| Formula | Space group | System | Theory | Result |
|---|---|---|---|---|
| HfO2:Ca,W (6.25 and 6.25 cat%, respectively) in the monoclinic P21/c phase | - | σ = 0, single SQS configuration, Hf28Ca2W2O64 | r2SCAN+rVV10 | density 9.778 g/cc; effective polar optical phonon frequency 335 cm-1 |
| Ni3Al | Pm-3m | chemical (antisite) disorder, LRO parameter η = 0.90 (η = 1 perfectly ordered, η = 0 random), spins initialized parallel | DFT (PBEsol) | density 7.73 g/cc; volume change relative to the perfect crystal with the same number of lattice sites (uncertainty at least 0.5 percentage points) 0.4 % |